ordered NaInSe0.5S1.5 (#8) | DFT-PBEsol | average bond length from S to its 6 closest atoms 2.771 Å | average bond length from Se to its 6 closest atoms 2.838 Å